Calculated properties

Sn(100)/ZrO<sub>2</sub>(101) (tetragonal zirconia structure) interface / r2SCAN+rVV10 (remark: this method failed a lab check: a work of adhesion's change between two substrates) / work of separation 0.530 J m-2 / work of adhesion W<sub>ad</sub> (at most 2γ_metal) 0.526 J m-2 / angle of contact 96.6 degrees
P21/m ZrS3(001) on Fd-3m Ge(110), fit 2 / r2SCAN+rVV10 / work of separation 0.584 J m-2 / minimum distance across the interface d<sub>min</sub> 2.20 Å / interface dipole (ID) 0.787 eV
tetragonal Mo<sub>5</sub>Ge<sub>3</sub>(110)/fcc Cu(110) interface / r2SCAN+rVV10 / work of separation 3.61 J m-2 / minimum distance across the interface d<sub>min</sub> 2.34 Å / contact potential V<sub>c</sub> -0.0401 eV
Fd-3m LiZn(100) on Fm-3m TiN(100) / r2SCAN+rVV10 / work of separation 1.96 J m-2 / minimum distance across the interface d<sub>min</sub> 1.96 Å / contact potential V<sub>c</sub> 0.574 eV
hexagonal YSi<sub>2</sub>(10-11)/α-W(110) interface / r2SCAN+rVV10 / work of separation 3.77 J m-2 / minimum distance across the interface d<sub>min</sub> 2.47 Å / contact potential V<sub>c</sub> -0.775 eV
cubic TiRu(110)/tetragonal AlInAs<sub>2</sub>(100) [zincblende (110)] interface / r2SCAN+rVV10 (remark: this method failed a lab check: work of separation) / work of separation 2.72 J m-2
cubic HfN(100)/cubic BN(100) interface / r2SCAN+rVV10 (remark: this method failed a lab check: work of separation) / work of separation 3.12 J m-2
Im-3m Na(110) on C2/m Ta2Te3(20-1) / r2SCAN+rVV10 / work of separation 0.973 J m-2 / minimum distance across the interface d<sub>min</sub> 3.11 Å / contact potential V<sub>c</sub> -1.92 eV